Simulation summary

Bi2SnSe4 [R-3m] / HSE06+D3 / volume 27.0 Å³/atom
(110)-oriented Mg4TeSe2S surface [I-42m] / r2SCAN meta-GGA / surface energy 0.52 J/m2
Sc(OH)3 (scandium(III) hydroxide) [R-3], (40-41) face / r2SCAN meta-GGA / surface energy 0.95 J/m2
hexagonal monocalcium aluminate / Boltzmann equation in r²SCAN / share of the lattice thermal conductivity that is tunnelling between modes at 300 K by the Boltzmann equation in r2SCAN 33.06 % / mean width of the phonons, as a share of their frequency, in r2SCAN at 300 K 2.3 % / mean lattice thermal conductivity at 300 K by the Boltzmann equation in r2SCAN 2.48 W/(m K)
Zr2Se3 [C2/m] / r²SCAN+rVV10 / bulk modulus 74 GPa
(100)-oriented Sr3AlP3 surface [Cmce] / r²SCAN+rVV10 / surface energy 0.63 J/m2
FeSbO4 (iron(III) antimonate) [Cmmm] / r²SCAN+U with the gap of HSE06, with independent particles / film's extinction coefficient k at 365 nm 0.01 / film's refractive index n at 365 nm 2.43
(102)-oriented AgCd2AlTe4 surface [I-42m] / r²SCAN+rVV10 / ionization energy 5.46 eV
FeAg [P4/mmm] / r2SCAN meta-GGA / net magnetic moment 1.52 μB/atom
BaPdGa6 [P4/mmm], (112) surface / r2SCAN meta-GGA / surface energy 0.93 J/m2
Pd4InGe [Pnma] / r2SCAN meta-GGA / formation energy -0.51 eV/atom
orthorhombic perovskite yttrium cobaltite / HSE06 hybrid DFT / calculated least direct gap 3.20 eV
Fe4Ta2O9 [Cc] / r²SCAN+U / calculated band gap 2.48 eV
Si2Se [Cmcm] / Slack's formula on r²SCAN's elastic constants / lattice thermal conductivity at 300 K by Slack's formula 4.1 W/(m K)
Tl2Se [P-3m1], (01-11) surface / r2SCAN meta-GGA (remark: perhaps lowered by a distortion) / surface energy 0.13 J/m2
ordered In0.5Al0.5N [Pna21] / G0W0 from r²SCAN (with r²SCAN's spin-orbit coupling added) / calculated least direct gap by G0W0 with spin-orbit coupling 3.11 eV / calculated excess of the least direct gap over the band gap by G0W0 with spin-orbit coupling 0.00 eV
langasite-type STGS / G0W0 from r²SCAN, with spin-orbit coupling where it matters, averaged at 300 K, over all directions / mean hole mass by G0W0 2.79 mₑ
ZnMnF6 [R-3] / r²SCAN+U, from the elastic constants / longitudinal sound speed of a polycrystal 4.43 km/s / shear sound speed of a polycrystal 2.86 km/s / Debye temperature from the elastic constants 395 K
AgCu2PS4 [I-42m] / r²SCAN, harmonic / lowest optical phonon at Γ (negative if imaginary) by r2SCAN 35 cm⁻¹ / highest phonon at Γ without the LO shift by r2SCAN 476 cm⁻¹ / lowest phonon among the waves that double the cell (negative if imaginary) by r2SCAN 42 cm⁻¹ / most imaginary phonon (negative, or 0 if there is none) by r2SCAN 0 cm⁻¹ / top of the phonon spectrum by r2SCAN 508 cm⁻¹ / mean phonon frequency by r2SCAN 217 cm⁻¹
(10-12)-oriented NiAs-type magnesium telluride surface / r2SCAN meta-GGA / surface energy 0.42 J/m2
Ba3Sr3Bi2N2 [P63/mmc] / r²SCAN+rVV10 / shear modulus 32 GPa / Young's modulus 75 GPa
KAuSn [C2/m] / Ziman's formula (on r²SCAN's electron-phonon coupling, with PBEsol's spin-orbit correction) / rise of the phonon-limited resistivity with temperature at 300 K in r2SCAN, with any correction for spin-orbit coupling 0.340 % per K
Y4Pd2InGe4 [C2/m] / r2SCAN meta-GGA / density 7.06 g/cm³ / energy above competing phases -15 meV/atom / cohesive energy 4.83 eV/atom / states at Fermi level 0.26 per eV per atom
RhBO3 [R-3c] / r²SCAN+rVV10 / bulk modulus 238 GPa